* BaLaPt4 in F-43m, on the lattice of CaLaPt4: r2SCAN+SOC calculated energy band gap 0.00 eV
* In2GaP2As in I-4m2, +3% biaxial strain in the (001) plane, other dimensions held: LDA ΔE vs. the undeformed cell 19.70 meV/atom, average in-plane normal stress (+ tensile, − compressive) 4.071 GPa
* Ta2ZrHfN4 in Pmm2: HSE06 calculated energy band gap 0.00 eV
* PtB in P63/mmc: RPA@r2SCAN formation energy 0.14 eV atom⁻¹
* PbIrZrLi in F-43m, at the lattice parameters of LiZrIrSn: LDA calculated energy band gap 1.60 eV
* Zn4AuCu3 in P4/mmm: PET-MAD-S 1.6 (machine-learned potential) G_Hill 30.37 GPa, Young's modulus (Voigt–Reuss–Hill average) 83.80 GPa, C11 120.1 GPa, C12 114.6 GPa, C13 110.1 GPa, C33 133.6 GPa
* InAl3Sb4 in I-42m: LDA mean atomic volume 29.8 Å³/atom
* Mg3Ir2Rh in P4/mmm: PBEsol lowest Γ-point phonon frequency excluding acoustic modes (imaginary reported as negative) 93.70 cm^-1
* ZnCd3O4 in P-43m, +1% (110) biaxial strain: r2SCAN mean atomic volume 15.1 Å³/atom
* GaAlAg2Sc2 in Amm2: r2SCAN lattice parameter a 3.194 Å, lattice parameter b 4.490 Å, unit-cell parameter c 7.768 Å, calculated density 5.997 g/cm3, mean NN distance 2.738 Å, mean separation ⟨d⟩ between gallium and its 3 closest neighbors 2.591 Å
* Sc2InAlN4 in P3m1: PET-OMAD-S (machine-learned potential) mean atomic volume 13.5 Å³/atom
* Au2PtHf in P4/mmm: PBEsol (remark: without LO-TO splitting) highest optical phonon frequency at Γ 137 cm^-1
* ZrCu2Na2Se4 in C2/m, at the lattice parameters of Na2Cu2ZrS4: PBEsol calculated energy band gap 0.00 eV
* Al4AsSb3 in Amm2, under 3 GPa pressure: DD-RSH-CAM calculated energy band gap 1.13 eV
* BeS in P42/mnm: HSE06 calculated density 2.278 g/cm3, mean NN distance 2.082 Å, lattice parameter a 5.894 Å, unit-cell parameter c 3.448 Å, mean separation ⟨d⟩ between sulfur and its 4 closest neighbors 2.104 Å [lab value: BeS (ZnS type, F-43m): density = 2.36 g/cm³]
* AlIn2 in C2/m: PBEsol calculated density 6.254 g/cm3, mean NN distance 3.044 Å, lattice parameter a 10.49 Å, lattice parameter b 4.231 Å, unit-cell parameter c 6.529 Å, conventional unit-cell parameter β 109.9 deg